Compound, Symmetry, Case, Functional, Remark, Result
MgCd2Se3, Cc, -, HSE06, -, computed band gap E_g 2.18 eV
TaRh3, P63/mmc, -, HSEsol, -, computed band gap E_g 0.00 eV
Mg2HfZrSb4, P2/m, -, AM05, -, density of states within about 0.4 eV of the Fermi energy 0.351 states/eV per atom
Ba2CaMoO6, C2/m, "(010) surface, 11.7 Å film", HSE12s+SOC, -, computed band gap E_g 3.60 eV
(010)-oriented Au3Cu2In surface, Cmmm, 6.5 Å film, WC, -, density of states within about 0.2 eV of the Fermi energy 0.307 states/eV per atom
AuHgS, C2/m, -, PET-OMAD-S+D3(BJ) (machine-learned potential), doubtful: it relaxed to a cell whose proportions differ from the given one's by over 8%; without LO-TO splitting, maximum zone-center phonon frequency (no LO-TO splitting) 355 cm^-1
Nb2WReSe8, Pmm2, -, HSE06+D3(BJ), -, density of states within about 0.4 eV of the Fermi energy 0.238 states/eV per atom; spin polarisation near the Fermi level -42.55 %; largest atomic spin magnetic moment 0.597 μB
(11-20)-oriented CsTbS2 surface, R-3m, 4.1 Å film, HSE06, -, computed band gap E_g 3.75 eV
Ta2Ni3, P4/nmm, -, EAM (force field), doubtful: it relaxed to a cell whose proportions differ from the given one's by over 8%; without LO-TO splitting, maximum zone-center phonon frequency (no LO-TO splitting) 251 cm^-1
(110)-oriented BeSiSb2 surface, I-42d, 8.2 Å film, LDA, -, VBM depth below vacuum 4.85 eV
(100)-oriented Ir4Ni surface, I4/m, 14.9 Å film, HSE06, -, density of states within about 0.2 eV of the Fermi energy 0.897 states/eV per atom
Yb2CdS4, I41/amd, "neutral missing S atom, 28-atom cell", r2SCAN+D4, "doubtful: the average over energy may be far from the value at the Fermi level itself, and can even change the other way", density of states within about 0.4 eV of the Fermi energy 3.489 states/eV per atom
(110)-oriented La3Pd surface, Cmcm, 11.0 Å film, r2SCAN, -, computed band gap E_g 0.00 eV
Nb12Al3Sn, Pmmm, "neutral Nb vacancy (site 5 of 5), 32-atom cell", optPBE-vdW, -, density of states within about 0.4 eV of the Fermi energy 1.106 states/eV per atom
Zr3CN2, P-6m2, "neutral C self-interstitial, 36-atom cell, from the pure elements", PBEsol, -, ΔE_f 3.57 eV
(101)-oriented BaCaPb surface, P4/nmm, 13.3 Å film, r2SCAN, -, average nearest-neighbor distance 3.340 Å; z_max − z_min of the slab's atomic positions 13.04 Å; closest atom–atom distance 3.115 Å
SnLaBiPbO6, R3, -, PBEsol, -, hole effective mass (harmonic mean over directions) 2.814 m_e
Ni3Pd2Ag3, C2, -, MACE-MPA-0 (machine-learned potential), -, volume 14.7 Å³/atom
(010)-oriented LaYPd2In4 surface, Amm2, 4.6 Å film, r2SCAN, -, average nearest-neighbor distance 2.813 Å; z_max − z_min of the slab's atomic positions 3.038 Å; closest atom–atom distance 2.770 Å
Rh3CuAl2, P4/mmm, "Sn substituting for Al, 1 in 8", AM05, -, density of states within about 0.4 eV of the Fermi energy 0.536 states/eV per atom
(110)-oriented Heusler MgNi2In surface, Fm-3m, 8.6 Å film, PBEsol, -, E_surf 1.28 J/m2
(010)-oriented GaAlAsSb surface, Pmc21, 7.2 Å film, PET-OMAD-S (machine-learned potential), -, E_surf 0.46 J/m2
Ti2V2Ir, I4/mmm, -, optPBE-vdW, -, density of states within about 0.2 eV of the Fermi energy 1.020 states/eV per atom
CaGa4, I4/mmm, "Sr-for-Ca substitution, 1 in 9", HSE06, -, substitutional energy -0.27 eV
(0001)-oriented Mn3Ge surface, P63/mmc, 8.2 Å film, PBEsol, -, work function Φ 4.69 eV
(10-10)-oriented SrMgPt2Si2 surface, P-3m1, 11.0 Å film, r2SCAN, -, E_surf 1.49 J/m2
RbKZn2P2, P-3m1, -, LDA, -, CBM effective mass 0.12 m_e
Sr3RuC4, C2/m, -, PBEsol, -, B_0 64 GPa
NbWS3Se, Pm, -, GFN1-xTB (tight binding), -, density of states within about 0.4 eV of the Fermi energy 0.607 states/eV per atom
(010)-oriented Pt3Cu7 surface, C2/m, 7.5 Å film, HSE06, -, density of states within about 0.2 eV of the Fermi energy 0.226 states/eV per atom
B2 CoGa, Pm-3m, "Hg-for-Ga substitution, 1 in 16", r2SCAN, -, density of states within about 0.4 eV of the Fermi energy 0.557 states/eV per atom
TaN, I41md, "(110) surface, 13.3 Å film", MS0, doubtful: it includes the strain energy of another functional's geometry, E_surf 3.05 J/m2